HSE06 (partly with r²SCAN force constants) + T-matrix predicts that C-site Mg (Mg_C) in 3C-SiC (neutral charge state, relaxed off-site Mg, interstitial-vacancy-like configuration) (remark: not checked against measurements; from a small supercell, whose images affect the defect strongly) has a frequency of the lowest phonon-scattering resonance, sharp or broad, determined from scattering phase shifts of 5.5 THz.
HSE06 (partly with r²SCAN force constants) + T-matrix predicts that Te on a lattice site (Te_C) in C [No. 227] (in the q = +2 charge state) (remark: not checked against measurements; from a small supercell, whose images affect the defect strongly) has a frequency of the lowest phonon-scattering resonance, sharp or broad, determined from scattering phase shifts of 6.7 THz.
PBEsol (partly with r²SCAN force constants) + T-matrix gives O-site P (P_O) in α-Al₂O₃ [No. 167] (+5 charge state, P relaxes to an interstitial-like position next to the vacated site) (remark: not checked against measurements; the defect's scattering is probably a little low; a charged defect's resonance can depend on the cell's size) a frequency of the lowest phonon-scattering resonance, sharp or broad, determined from scattering phase shifts of 3.3 THz.